DFT results

tetragonal KLi<sub>2</sub>VO<sub>4</sub> [I-42m]
functional: r²SCAN
magnetization M: 0.00 μ_B/atom

YMgAgP2 [P3m1]
functional: r2SCAN+rVV10
magnetization M: 0.00 μ_B/atom

monoclinic KH<sub>4</sub>F<sub>5</sub> [C2/m]
functional: r2SCAN+rVV10
magnetization M: 0.00 μ_B/atom

Rb3Fe3Cl13 [P2]
functional: r2SCAN+rVV10
remark: the magnetic order is undecided
magnetization M: 0.21 μ_B/atom

hexagonal Gd<sub>2</sub>CBr [P6<sub>3</sub>/mmc]
functional: r2SCAN+rVV10
magnetization M: 3.69 μ_B/atom

cubic LiCuTe [F-43m]
functional: r²SCAN
magnetization M: 0.00 μ_B/atom

YMgTl [P-62m]
functional: r²SCAN
magnetization M: 0.00 μ_B/atom

monoclinic GdScTa<sub>2</sub>B<sub>6</sub> [Pm]
functional: r²SCAN
magnetization M: 0.00 μ_B/atom

trigonal YHf<sub>3</sub>N<sub>4</sub> [P-3m1]
functional: r²SCAN
magnetization M: 0.00 μ_B/atom

monoclinic Nd<sub>2</sub>SiO<sub>4</sub>S [P2/c]
functional: GGA-PBE
remark: 4f moments left out
magnetization M: 0.00 μ_B/atom

orthorhombic Er<sub>3</sub>Pd<sub>4</sub>Sn<sub>4</sub> [Immm]
functional: GGA-PBE
remark: 4f moments left out
magnetization M: 0.00 μ_B/atom

orthorhombic Sm<sub>2</sub>Zn<sub>7</sub> [Cmcm]
functional: GGA-PBE
remark: 4f moments left out
magnetization M: 0.00 μ_B/atom

tetragonal Ti<sub>5</sub>Fe<sub>4</sub>Al<sub>7</sub> [P4mm]
functional: GGA-PBE
magnetization M: 0.03 μ_B/atom

orthorhombic LiSiAsTe [Pca2<sub>1</sub>]
functional: r2SCAN+rVV10
magnetization M: 0.00 μ_B/atom

orthorhombic TlLuCdTe<sub>3</sub> [Cmcm]
functional: r2SCAN+rVV10
magnetization M: 0.00 μ_B/atom

orthorhombic ThTi<sub>2</sub>H<sub>6</sub> [Imm2]
functional: r²SCAN
magnetization M: 0.00 μ_B/atom

BaFe2S3 [Cmcm]
functional: r²SCAN
magnetization M: 0.00 μ_B/atom

orthorhombic CsBeAuS<sub>2</sub> [Fmmm]
functional: HSEsol
magnetization M: 0.00 μ_B/atom

TcO(SeO3) [P21/m]
functional: r2SCAN+rVV10
magnetization M: 0.00 μ_B/atom

VMoPd6 [P63/mmc]
functional: r²SCAN
magnetization M: 0.01 μ_B/atom

trigonal TeO<sub>2</sub> [P3<sub>1</sub>21]
functional: r²SCAN
magnetization M: 0.00 μ_B/atom

monoclinic LiCu<sub>2</sub>F<sub>6</sub> [C2]
functional: r²SCAN
magnetization M: 0.33 μ_B/atom

monoclinic KAgAu<sub>2</sub>Se<sub>2</sub> [C2/m]
functional: HSE
magnetization M: 0.00 μ_B/atom

orthorhombic LiAg<sub>2</sub>TaTe<sub>4</sub> [I222]
functional: r2SCAN+rVV10
magnetization M: 0.00 μ_B/atom